First-principles data

* Na3NbSe4 (I-43m): MS2 (remark: doubtful: it includes the strain energy of another functional's geometry) energy of formation -1.00 eV per atom
* Hg2Zn2S2TeSe (Cm): Stillinger-Weber (force field) shear modulus (Hill average) 24.69 GPa, Young's modulus (Hill average) 66.23 GPa, highest zone-centre vibration of the computed cell 418.7 cm⁻¹, energy of mixing from HgZnSSe and HgZnSTe in the Cm structure 8.002 meV/atom, Poisson's ratio (Hill average) 0.341, longitudinal speed of sound in a polycrystal 3.924 km/s
* Cd5 S6 Zn1 (No. 157): PBEsol computed widest gap near the Fermi level 1.182 eV, computed gap between filled and empty levels 1.182 eV
* As2 Ga1 K2 Li1 (No. 64), Pb_Ga, 1 in 4: HSE06 (remark: doubtful: it includes the strain energy of another functional's geometry) substitution energy 1.61 eV
* Na2 Pt1 Te2(010) (No. 36), 11.4 Å film: HSE06 ionization potential 4.85 eV
* CrPt6Sb (P4/mmm), neutral Pt vacancy (next to 2 Cr, 8 Pt and 2 Sb), 32-atom cell, from the pure elements: TM (remark: doubtful: it includes the strain energy of another functional's geometry) defect formation energy 1.22 eV
* Nb3Ir (Pm-3n), Ga substituting for Ir, 1 in 8: PET-MAD-S 1.6 (machine-learned potential) substitution energy 0.85 eV
* Cl6 In1 Tl1 (No. 5): HSE06+D3 shear modulus (Hill average) 5.51 GPa, Young's modulus (Hill average) 13.73 GPa, energy of mixing from InCl3 and TlCl3 in the C2/m structure 0.553 meV/atom, Poisson's ratio (Hill average) 0.247